| Formula | Space group | Case | Functional | Result |
|---|---|---|---|---|
| tetragonal Fe₂HNi | No. 139 | - | DFT-r2SCAN | maximum local moment m_max 2.79 μ_B; saturation magnetisation μ_0M_s 1.93 T; abs((N_↑ − N_↓)/(N_↑ + N_↓)) at EF 38 %; E(lowest non-FM order) − E(FM) 46 meV per magnetic atom |
| AgCuMgGeTe4 | I-4 | temperature: 900, bands: hse06, carriers: electrons, doping: 19 | strained cells' stresses (r²SCAN+rVV10) | longitudinal modulus CL as entered in AMSET 71 GPa |